Computed values

With GGA-PBEsol, we obtain for the (010) surface of ZrO2 in Pca21 (5.1 Å film) an electron affinity of 3.9 eV. In the lab, ZrO2 (phase not stated) shows an electron affinity of 2.5 eV.